DFT results

Co3InSnS2 (space group R-3m), -1.5% biaxial strain in the (11-20) plane; DFT-HSE06 (remark: doubtful: the step to a band edge, which was taken from another method's bands, may not hold here); calculated smallest direct gap 0.876 eV
NiCO3 (space group R-3c); mBJ; calculated smallest direct gap 5.286 eV
gallium aluminum nitride (GaAl7N8) (space group P3m1); GLLB-SC; calculated smallest direct gap 5.302 eV
HfSSe (space group P3m1); DFT-r2SCAN; calculated smallest direct gap 1.898 eV
lead zirconium titanium oxide (Pb3ZrTi2O9) (space group Pmm2), ε_biax = +1.5% in the (100) plane; DFT (LDA); calculated smallest direct gap 2.169 eV
YSi2NbO8 (space group I-4); HSE06@PBE; calculated smallest direct gap 4.931 eV
Hg2Zn2S3Se (space group P3m1); HSEsol; calculated smallest direct gap 0.604 eV
GeSiO4 (space group P2_1); B3LYP; calculated smallest direct gap 6.079 eV
Ga2SeS, isolated sheet, +2% in-plane biaxial strain; HSE06@PBE; calculated smallest direct gap 2.520 eV
HfZrO4 (space group Cmmm), +6.75% shear strain between [100] and [010]; mBJ; calculated smallest direct gap 4.655 eV
sodium lanthanum titanate (space group P4/mmm), under an applied pressure of 12 GPa; PBE0; calculated smallest direct gap 4.532 eV
2H-SiGe; GW (G0W0@PBEsol); calculated smallest direct gap 1.024 eV
barium calcium hafnium oxide (BaCaHf2O6) (space group P4/mmm), under an applied pressure of 3 GPa; HSE06@PBE; calculated smallest direct gap 5.498 eV
lanthanum yttrium aluminum oxide (LaYAl2O6) (space group I-42m), ε_biax = +0.8% in the (001) plane; DFT-PBE; calculated smallest direct gap 3.783 eV
Tl2Na2OBr2 (space group I4/mmm); DFT (LDA); calculated smallest direct gap 0.625 eV
orthorhombic CsPbBr3 (space group Pnma), +1.2% biaxial strain in the (001) plane; PBE0; calculated smallest direct gap 4.522 eV